First-principles data

[r²SCAN+rVV10 with HSE06 band edges] vertical SnSe₂/ZrNBr heterostructure of monolayers: conduction band offset Ec(SnSe₂) − Ec(ZrNBr) = -0.631 eV
[r²SCAN+rVV10 with HSE06 band edges] vertical HfSSe/MoSeTe heterostructure of monolayers (remark: unreliable, as it has next to no gap): conduction band offset Ec(HfSSe) − Ec(MoSeTe) = -1.284 eV